gaseous Al(vinyl)2⁻, anion of: divinylaluminium
functional: ωB97M-V//ωB97X-D3(BJ)
ground-state spin multiplicity: 1

gaseous FeH2⁺, rearranged, cation of: iron dihydride
functional: ωB97M-V//ωB97X-D3(BJ)
ground-state spin multiplicity: 4

gaseous TaF3
functional: ωB97M-V//PBE0-D3(BJ)
ground-state spin multiplicity: 1

gaseous Ir(NO)⁺, cation of: nitrosyliridium
functional: ωB97M-V//ωB97X-D3(BJ)
ground-state spin multiplicity: 2

gaseous GaMe
functional: ωB97M-V//PBE0-D3(BJ)
ground-state spin multiplicity: 1

gaseous BH(NEtMe)⁻, anion of: (ethylmethylamido)hydridoboron
functional: ωB97M-V//ωB97X-D3(BJ)
remark: the ion is at best metastable
ground-state spin multiplicity: 1

gaseous Mo(EtCp)2H2
functional: ωB97M-V//PBE0-D3(BJ)
ground-state spin multiplicity: 1

gaseous CoClBr2⁻, anion of: dibromochlorocobalt
functional: ωB97M-V//ωB97X-D3(BJ)
ground-state spin multiplicity: 4

gaseous PtH, name: platinum monohydride
functional: ωB97M-V//ωB97X-D3(BJ)
ground-state spin multiplicity: 2

gaseous Ir(NH2)⁺, cation of: amidoiridium
functional: ωB97M-V//ωB97X-D3(BJ)
ground-state spin multiplicity: 4

gaseous IrO2I, name: iododioxoiridium
functional: ωB97M-V//ωB97X-D3(BJ)
ground-state spin multiplicity: 1

gaseous Ir(CH3C(O)CHC(CH2)O)(cod), cod: 1,5-cyclooctadiene
functional: ωB97M-V//ωB97X-D3(BJ)
ground-state spin multiplicity: 2

gaseous Ti(OEt)3⁻, anion of: triethoxotitanium
functional: ωB97M-V//ωB97X-D3(BJ)
ground-state spin multiplicity: 1

gaseous MoCl3(PMe3)2⁺, cation of: trichlorobis(trimethylphosphine)molybdenum
functional: ωB97M-V//ωB97X-D3(BJ)
ground-state spin multiplicity: 3

gaseous Pd(acac)⁻, anion of: (acetylacetonato)palladium
functional: ωB97M-V//ωB97X-D3(BJ)
ground-state spin multiplicity: 1

gaseous Cu(nacnac)2, nacnac: N,N'-dimethyl-2,4-pentanediiminato
functional: ωB97M-V//PBE0-D3(BJ)
ground-state spin multiplicity: 2

gaseous AsBr⁻, anion of: arsenic monobromide
functional: ωB97M-V//ωB97X-D3(BJ)
ground-state spin multiplicity: 2

gaseous Rh(C2H4)⁻, anion of: (ethylene)rhodium
functional: ωB97M-V//ωB97X-D3(BJ)
remark: spin-contaminated
ground-state spin multiplicity: 1

gaseous Ru(OMe)⁻, anion of: methoxoruthenium
functional: ωB97M-V//ωB97X-D3(BJ)
remark: a ground state's spin is unsure
ground-state spin multiplicity: 5

gaseous Fe(OH)(Me-amd)⁺, cation of: (N,N'-dimethylacetamidinato)(hydroxo)iron
functional: ωB97M-V//ωB97X-D3(BJ)
ground-state spin multiplicity: 6

gaseous Ti(NEt2)⁺, rearranged, cation of: (diethylamido)titanium
functional: ωB97M-V//ωB97X-D3(BJ)
ground-state spin multiplicity: 3

gaseous RuCpMe(CO)⁻, anion of: carbonyl(cyclopentadienyl)(methyl)ruthenium
functional: ωB97M-V//ωB97X-D3(BJ)
ground-state spin multiplicity: 2

gaseous SnMe(SiH3), name: methyl(silyl)tin
functional: ωB97M-V//ωB97X-D3(BJ)
ground-state spin multiplicity: 1

gaseous Te(tBu)⁻, anion of: (tert-butyl)tellurium
functional: ωB97M-V//ωB97X-D3(BJ)
ground-state spin multiplicity: 1